## AuInO2 in R-3m, neutral Au self-interstitial, 28-atom cell, from the pure elements
MACE-MPA-0 (machine-learned potential) results
formation enthalpy: 2.37 eV

## Ga8N3P3Sb2 in Pm, neutral Li interstitial defect, 32-atom cell, from the pure elements
r²SCAN+SOC results
remark: doubtful: it includes the strain energy of another functional's geometry
formation enthalpy: -0.75 eV

## Ge4SeTe3 in Pm, neutral Te vacancy (site 2 of 2), 32-atom cell, from the pure elements
revTPSS results
remark: doubtful: it includes the strain energy of another functional's geometry
formation enthalpy: 1.92 eV

## FrMnBr3 in P63/mmc, neutral Mn self-interstitial, 30-atom cell, from the pure elements
r²SCAN+rVV10 results
remark: not the ground state
formation enthalpy: 3.41 eV

## Cd6SnO8 in Fm-3m, neutral O self-interstitial, 30-atom cell, from the pure elements
HSE06 results
remark: doubtful: it includes the strain energy of another functional's geometry
formation enthalpy: 1.73 eV

## Ga7PAs4Sb2 in C2, neutral Sb vacancy defect (site 1 of 2), 28-atom cell, from the pure elements
PBEsol results
formation enthalpy: 2.38 eV

## ScCu4ZnAl2 in P4/mmm, neutral Cu-on-Sc antisite, 32-atom cell, from the pure elements
HSE06 results
remark: doubtful: it includes the strain energy of another functional's geometry
formation enthalpy: 1.00 eV

## Sr2IrRh4Sb3 in P-4m2, neutral Ir antisite on the Sb site (4-fold site), 30-atom cell, from the pure elements
PET-MAD-S 1.6 (machine-learned potential) results
formation enthalpy: 1.76 eV

## NbRhSi in Pnma, neutral Rh vacancy, 24-atom cell, from the pure elements
PET-OMAD-S (machine-learned potential) results
formation enthalpy: 2.93 eV

## CsSc2F7 in Cmmm, neutral F self-interstitial, 30-atom cell, from the pure elements
LDA results
remark: doubtful: it includes the strain energy of another functional's geometry
formation enthalpy: 0.27 eV

## YCu3Al2 in P6/mmm, neutral Cu vacancy defect, 36-atom cell, from the pure elements
r²SCAN+SOC results
remark: doubtful: it includes the strain energy of another functional's geometry
formation enthalpy: 1.58 eV

## O2I in P21/c, neutral O vacancy defect (site 3 of 4), 24-atom cell, O-rich
LDA results
remark: doubtful: it includes the strain energy of another functional's geometry
formation enthalpy: 0.95 eV